DFT results

tetragonal Ba2Pb2As2O (I4/mmm, No. 139) by DFT-PBEsol → bulk elastic modulus 48 GPa